Computed values

[MACE-MPA-0 (machine-learned potential)] Zn4SSeTe2 (space group I-42m): elastic constant C44 = 30.69 GPa, highest zone-centre vibration of the computed cell = 253.0 cm⁻¹, Poisson's ratio (Hill average) = 0.306, longitudinal speed of sound in a polycrystal = 4.021 km/s, transverse speed of sound in a polycrystal = 2.127 km/s, elastic Debye temperature = 239.6 K
[DFT-PBEsol] Mg3ZnSe4 (space group P-43m): elastic constant C44 = 24.59 GPa, Poisson's ratio (Hill average) = 0.349, longitudinal speed of sound in a polycrystal = 4.452 km/s, transverse speed of sound in a polycrystal = 2.145 km/s, elastic Debye temperature = 244.9 K
[PET-OMat-S (machine-learned potential)] V₂HfTiN₄ (space group P3m1): elastic constant C44 = 98.16 GPa, Poisson's ratio (Hill average) = 0.339
[PET-OMat-S+D3(BJ) (machine-learned potential)] SnSi₅C₆ (space group P3m1): elastic constant C44 = 136.6 GPa, Poisson's ratio (Hill average) = 0.179, Vickers hardness (empirical estimate) = 24.02 GPa, longitudinal speed of sound in a polycrystal = 9.950 km/s, transverse speed of sound in a polycrystal = 6.223 km/s, elastic Debye temperature = 913.3 K
[optB88-vdW] PdRuHf₂ (space group Fm3̄m): elastic constant C44 = 62.07 GPa, Poisson's ratio (Hill average) = 0.399, longitudinal speed of sound in a polycrystal = 4.196 km/s, transverse speed of sound in a polycrystal = 1.720 km/s, elastic Debye temperature = 222.6 K
[PET-OMat-S (machine-learned potential)] SrCdO2 (space group R-3m): elastic constant C44 = 34.27 GPa, Poisson's ratio (Hill average) = 0.349, longitudinal speed of sound in a polycrystal = 4.903 km/s, transverse speed of sound in a polycrystal = 2.358 km/s, elastic Debye temperature = 317.1 K
[PET-MAD-S 1.6 (machine-learned potential)] ScY₂ZnC (space group P4/mmm): elastic constant C44 = 49.46 GPa, Poisson's ratio (Hill average) = 0.228, longitudinal speed of sound in a polycrystal = 5.724 km/s, transverse speed of sound in a polycrystal = 3.397 km/s, elastic Debye temperature = 402.8 K
[MACE-MPA-0 (machine-learned potential)] IrSrGe₂ (space group R3̄m): elastic constant C44 = 31.64 GPa, Poisson's ratio (Hill average) = 0.387, longitudinal speed of sound in a polycrystal = 3.637 km/s, transverse speed of sound in a polycrystal = 1.563 km/s, elastic Debye temperature = 188.3 K
[PET-OMat-S (machine-learned potential)] Al₄As₃Sb (space group P3m1): elastic constant C44 = 29.50 GPa, Poisson's ratio (Hill average) = 0.260, Vickers hardness (empirical estimate) = 5.167 GPa, longitudinal speed of sound in a polycrystal = 5.301 km/s, transverse speed of sound in a polycrystal = 3.019 km/s, elastic Debye temperature = 341.1 K
[PET-MAD-S 1.6 (machine-learned potential)] SrAgLaIn (space group P4mm): elastic constant C44 = 20.21 GPa, Poisson's ratio (Hill average) = 0.307, longitudinal speed of sound in a polycrystal = 3.096 km/s, transverse speed of sound in a polycrystal = 1.634 km/s, elastic Debye temperature = 174.3 K
[PET-OMAD-S (machine-learned potential)] Ca₃Sr₃As₄P₂ (space group P6̄2m): elastic constant C44 = 29.41 GPa, highest zone-centre vibration of the computed cell = 340.8 cm⁻¹, energy of mixing from Ca3As2P and Sr3As2P in the P-62m structure = 12.05 meV/atom, Poisson's ratio (Hill average) = 0.268, longitudinal speed of sound in a polycrystal = 4.591 km/s, transverse speed of sound in a polycrystal = 2.583 km/s
[DFT-PBEsol] BSi2P (space group I-42d): elastic constant C44 = 115.4 GPa, Poisson's ratio (Hill average) = 0.191, Vickers hardness (empirical estimate) = 14.52 GPa, longitudinal speed of sound in a polycrystal = 9.670 km/s, transverse speed of sound in a polycrystal = 5.975 km/s, elastic Debye temperature = 793.9 K
[SevenNet-l3i5 (machine-learned potential)] Zn₅MgSe₄Te₂ (space group P31m): elastic constant C44 = 14.93 GPa, Poisson's ratio (Hill average) = 0.339, longitudinal speed of sound in a polycrystal = 3.890 km/s, transverse speed of sound in a polycrystal = 1.922 km/s, elastic Debye temperature = 216.1 K
[SevenNet-0 (machine-learned potential)] Sc2Zr2Ag (space group I4/mmm): elastic constant C44 = 15.76 GPa, Poisson's ratio (Hill average) = 0.402, longitudinal speed of sound in a polycrystal = 4.053 km/s, transverse speed of sound in a polycrystal = 1.641 km/s, elastic Debye temperature = 195.7 K
[PET-OMat-S (machine-learned potential)] InIr₂Hf (space group P4/mmm): elastic constant C44 = 79.72 GPa, Poisson's ratio (Hill average) = 0.318, longitudinal speed of sound in a polycrystal = 4.328 km/s, transverse speed of sound in a polycrystal = 2.235 km/s, elastic Debye temperature = 288.5 K
[PET-OMat-S (machine-learned potential)] Au3Ni2In (space group P-6m2): elastic constant C44 = 40.38 GPa, Poisson's ratio (Hill average) = 0.405, longitudinal speed of sound in a polycrystal = 3.382 km/s, transverse speed of sound in a polycrystal = 1.351 km/s, elastic Debye temperature = 179.5 K
[PET-MAD-S 1.6 (machine-learned potential)] Al₃B₂As₄Sb (space group R3m): elastic constant C44 = 41.94 GPa, Poisson's ratio (Hill average) = 0.253, Vickers hardness (empirical estimate) = 6.968 GPa, longitudinal speed of sound in a polycrystal = 5.696 km/s, transverse speed of sound in a polycrystal = 3.275 km/s, elastic Debye temperature = 397.4 K
[PET-OMat-S (machine-learned potential)] Rh₃Cu (space group P4/mmm): elastic constant C44 = 137.2 GPa, Poisson's ratio (Hill average) = 0.286, longitudinal speed of sound in a polycrystal = 5.550 km/s, transverse speed of sound in a polycrystal = 3.037 km/s, elastic Debye temperature = 422.6 K
[EAM (force field)] AlAu₂Ta (space group P6₃/mmc) (remark: doubtful: it relaxed to a cell whose proportions differ from the given one's by over 8%): elastic constant C44 = 13.16 GPa, Poisson's ratio (Hill average) = 0.405, longitudinal speed of sound in a polycrystal = 3.203 km/s, transverse speed of sound in a polycrystal = 1.279 km/s, elastic Debye temperature = 161.8 K
[SevenNet-0 (machine-learned potential)] Ni3Au2Bi (space group P-6m2): elastic constant C44 = 25.40 GPa, Poisson's ratio (Hill average) = 0.376, longitudinal speed of sound in a polycrystal = 3.521 km/s, transverse speed of sound in a polycrystal = 1.567 km/s, elastic Debye temperature = 205.4 K
[PET-OMAD-S (machine-learned potential)] Hf2In (space group P63/mmc): elastic constant C44 = 43.69 GPa, highest zone-centre vibration of the computed cell = 176.9 cm⁻¹, Poisson's ratio (Hill average) = 0.297, longitudinal speed of sound in a polycrystal = 3.768 km/s, transverse speed of sound in a polycrystal = 2.025 km/s, elastic Debye temperature = 243.7 K
[PET-OMat-S (machine-learned potential)] InGa2Al2Sb5 (space group R3m): elastic constant C44 = 22.15 GPa, Poisson's ratio (Hill average) = 0.257, Vickers hardness (empirical estimate) = 3.723 GPa, longitudinal speed of sound in a polycrystal = 3.941 km/s, transverse speed of sound in a polycrystal = 2.253 km/s, elastic Debye temperature = 236.4 K
[MACE-MPA-0 (machine-learned potential)] Ni₂CaSi₂N (space group I4/mmm): elastic constant C44 = 41.34 GPa, Poisson's ratio (Hill average) = 0.328, longitudinal speed of sound in a polycrystal = 5.338 km/s, transverse speed of sound in a polycrystal = 2.701 km/s, elastic Debye temperature = 375.1 K
[PET-MAD-S 1.6 (machine-learned potential)] AlGa₅In₂As₈ (space group P3m1): elastic constant C44 = 28.99 GPa, Poisson's ratio (Hill average) = 0.260, Vickers hardness (empirical estimate) = 5.342 GPa, longitudinal speed of sound in a polycrystal = 4.598 km/s, transverse speed of sound in a polycrystal = 2.619 km/s, elastic Debye temperature = 299.4 K